According to r2SCAN+rVV10, hexagonal NiPdFe (P6̄m2) (remark: doubtful: it includes the strain energy of another functional's geometry) has an energy relative to the C2/m structure of 60.88 meV/atom.

At the AM05 level, trigonal SrHOCl (P3m1) (remark: doubtful: it includes the strain energy of another functional's geometry) shows an energy relative to the C2/m structure of 21.55 meV/atom.

At the non-SCC DFTB (tight binding) level, rutile-type SiO₂ shows an energy relative to the C2/m structure of -47.35 meV/atom.

At the WC level, BC8 C (remark: doubtful: it includes the strain energy of another functional's geometry) shows an energy relative to the C2/m structure of 510.4 meV/atom.

According to RPA@r2SCAN, CuS (P63mc) has an energy relative to the C2/m structure of 20.84 meV/atom.

At the HSE12s level, CoGe (P63/mmc) (started as P63/mmc) (remark: doubtful: it includes the strain energy of another functional's geometry) shows an energy relative to the C2/m structure of 59.29 meV/atom.

According to r2SCAN-L, tetragonal NiGe₂ (I4/mmm) (remark: doubtful: it includes the strain energy of another functional's geometry) has an energy relative to the C2/m structure of 292.9 meV/atom.

According to PET-OMat-S+D3(BJ) (machine-learned potential), CdI2-type SiS2 (P-3m1) has an energy relative to the C2/m structure of -125.1 meV/atom.

At the DFT-HSE06 level, tetragonal Sn₂Cu₂Ca (I4/mmm) (remark: doubtful: it includes the strain energy of another functional's geometry) shows an energy relative to the C2/m structure of 37.53 meV/atom.

At the MACE-MPA-0 (machine-learned potential) level, low-temperature monoclinic BiBaO₃ (P2₁/c) shows an energy relative to the C2/m structure of -1.09 meV/atom.

At the MACE-MPA-0 (machine-learned potential) level, cubic CoRh (Pm3̄m) shows an energy relative to the C2/m structure of 113.3 meV/atom.

At the r2SCAN+SOC level, cubic SnSi₂ (Fm3̄m) (remark: doubtful: it includes the strain energy of another functional's geometry) shows an energy relative to the C2/m structure of 453.0 meV/atom.

At the RPA@r2SCAN level, monoclinic TeAsBr (P2₁/m) shows an energy relative to the C2/m structure of 13.90 meV/atom.

At the HSE06+D3(BJ) level, monoclinic AsSb (P2₁/m) (remark: doubtful: it includes the strain energy of another functional's geometry) shows an energy relative to the C2/m structure of 127.7 meV/atom.

According to rev-vdW-DF2, SbSe2 (C2/m) (started as C2) has an energy relative to the C2/m structure of 0.27 meV/atom.

According to DFT (LDA), orthorhombic InSb (Cmcm) (remark: doubtful: it includes the strain energy of another functional's geometry) has an energy relative to the C2/m structure of -89.18 meV/atom.

At the rigid-ion Morse (force field) level, A-type Gd₂O₃ shows an energy relative to the C2/m structure of 66.16 meV/atom.